Simulation summary

## Fe-Co compound Fe$_{5}$Co (P4/mmm), (100) face
r²SCAN results
surface formation energy: 2.64 J/m2